First-principles data

When phosphorus incorporated on the tellurium sublattice in ZrInTe [P4/nmm, #129] (1 in 8) is calculated with r2SCAN meta-GGA (remark: doubtful: the result may have an error that comes from the set-up or the analysis), the average of the 5 shortest interatomic distances from the doping site is 2.825 Å.
We ran r2SCAN meta-GGA on copper incorporated on the manganese sublattice (5-fold site) in trimanganese dinitride [P4/mmm, #123] (1 in 24) (remark: doubtful: a label or description may not fit the structure that was computed) and found that its average of the 5 shortest interatomic distances from the doping site is 2.296 Å.
When La substituting for W in WO3 [P4/nmm] (1 in 8) is calculated with r2SCAN meta-GGA, the average of the 5 shortest interatomic distances from the doping site is 2.330 Å and the volume change per atom is 2.909 %.
We ran r2SCAN meta-GGA on mercury incorporated on the silver sublattice (5-fold site) in triclinic disilver dimolybdate (1 in 8) (remark: doubtful: the result may have an error that comes from the set-up or the analysis) and found that its average of the 5 shortest interatomic distances from the doping site is 2.455 Å.
When gallium incorporated on the boron sublattice in yttrium hexaboride [Pm3̄m, #221] (1 in 24) is calculated with r2SCAN meta-GGA, the average of the 5 shortest interatomic distances from the doping site is 2.003 Å and the volume change per atom is 6.331 %.
When tin incorporated on the bismuth sublattice in β-CsBiS₂ [P2₁/c, #14] (1 in 8) is calculated with DFT (PBEsol), the average of the 5 shortest interatomic distances from the doping site is 2.546 Å and the volume change per atom is 0.957 %.
When Ge substituting for In in Ba2In2O5 [C2/c] (1 in 8) is calculated with r2SCAN meta-GGA (remark: doubtful: the result may have an error that comes from the set-up or the analysis), the average of the 5 shortest interatomic distances from the doping site is 2.018 Å.
We ran r2SCAN meta-GGA on platinum incorporated on the palladium sublattice in YPdGe₂ [C2/m, #12] (1 in 8) and found that its average of the 5 shortest interatomic distances from the doping site is 2.527 Å.
When antimony incorporated on the magnesium sublattice in MgVO₃ [Cmcm, #63] (25% Sb) is calculated with r2SCAN meta-GGA, the average of the 5 shortest interatomic distances from the doping site is 2.327 Å and the volume change per atom is -0.845 %.
When Ge substituting for Sb (5-fold site) in CuTi2Sb3 [P-4m2] (1 in 12) is calculated with r2SCAN meta-GGA (remark: doubtful: the result may have an error that comes from the set-up or the analysis), the average of the 5 shortest interatomic distances from the doping site is 2.743 Å.